## hexagonal WN (P6̄m2, #187), (112̄0) facet, 7.2 Å thick film
DFT (r2SCAN) results
work function: 4.53 eV
experiment: WN (phase not stated): work function = 5 eV (capacitor top electrode material)